First-principles data

Q: What does optB88-vdW on rev-vdW-DF2 geometries give for an ordered monolayer of the thiol C18H38S (R-SH → RS* + H*, R = octadecyl, H* on a surface anion) on bare tetragonal SrTiO3(001), TiO2-ended (3.3 molecules/nm², 1 per cell) (remark: not checked against measurements)?
A: The ΔE$_{rxn}$ per molecule (vs uncoated surface + gas, negative if favourable) is -3.19 eV.

Q: What does BEEF-vdW on rev-vdW-DF2 geometries give for an ordered monolayer of the carboxylic acid C13H26O2 (R-COOH → RCOO* + H*, R = dodecyl, H* on a surface anion) on uncovered β-Ga$_{2}$O$_{3}$ (010) surface (1.46 molecules/nm², 1 per cell) (remark: not checked against measurements; the uncoated surface has a lower, rebuilt form)?
A: The ΔE$_{rxn}$ per molecule (vs uncoated surface + gas, negative if favourable) is -3.35 eV.

Task: estimate the optB88-vdW on rev-vdW-DF2 geometries result for an ordered monolayer of the carboxylic acid C12H24O3 (R-COOH → RCOO* + H*, R = 11-hydroxyundecyl, H* on a surface anion) on bare (10-10)-oriented GaN surface (4.06 molecules/nm², 2 per cell) (remark: not checked against measurements).
Answer: ΔE$_{rxn}$ per molecule (vs uncoated surface + gas, negative if favourable) -4.50 eV

Q: What does BEEF-vdW on rev-vdW-DF2 geometries give for an ordered monolayer of the carboxylic acid C7H6O2 (R-COOH → RCOO* + ½ H2, R = phenyl) on pristine tetragonal W$_{2}$N (001), isostructural with β-Mo$_{2}$N (3.64 molecules/nm², 2 per cell) (remark: not checked against measurements; the uncoated surface has a lower, rebuilt form; a carboxylate has bent over, and binds through its carbon too; a ring has leant over, and binds through its carbons)?
A: The ΔE$_{rxn}$ per molecule (vs uncoated surface + gas, negative if favourable) is -2.57 eV.

Q: What does BEEF-vdW on rev-vdW-DF2 geometries give for an ordered monolayer of the phosphonic acid C12H24F3O3P (R-PO(OH)2 → RPO3H* + H*, R = 12,12,12-trifluorododecyl, H* on a surface anion) on bare rutile TiO2(110) (3.92 molecules per nm², 3 per cell) (remark: not checked against measurements; sensitive to the slab's thickness; not every molecule is bonded to the surface; protons moved, so the layer isn't quite the equation's product)?
A: The ΔE$_{rxn}$ per molecule (vs uncoated surface + gas, negative if favourable) is -2.40 eV.

Q: What does optB88-vdW on rev-vdW-DF2 geometries give for an ordered monolayer of the sulfonic acid C8H18O3S (R-SO3H → RSO3* + H*, R = octyl, H* on a surface anion) on bare rutile SnO$_{2}$(110) (2.33 molecules/nm², 1 per cell) (remark: not checked against measurements; sensitive to the slab's thickness)?
A: The ΔE$_{rxn}$ per molecule (vs uncoated surface + gas, negative if favourable) is -3.86 eV.

Task: estimate the BEEF-vdW on rev-vdW-DF2 geometries result for an ordered monolayer of the silanetriol C18H40O3Si (O-H* + R-Si(OH)3 → O-Si(OH)2R* + H2O, R = octadecyl) on hydroxylated monoclinic ZrO2(-111), with 4.5 bridging OH per nm² (2.25 molecules per nm², 1 per cell) (remark: not checked against measurements; the silanes aren't cross-linked; protons moved, so the layer isn't quite the equation's product; includes a rearrangement of the surface).
Answer: ΔE$_{rxn}$ per molecule (vs uncoated surface + gas, negative if favourable) -2.21 eV

Task: estimate the BEEF-vdW on rev-vdW-DF2 geometries result for an ordered monolayer of the sulfonic acid C10H5F17O3S (R-SO3H → RSO3* + ½ H2, R = 1H,1H,2H,2H-perfluorodecyl) on clean Au(111) (2.29 molecules/nm², 1 per cell) (remark: not checked against measurements; without the herringbone reconstruction).
Answer: ΔE$_{rxn}$ per molecule (vs uncoated surface + gas, negative if favourable) -0.51 eV and φ (uncoated substrate) 5.37 eV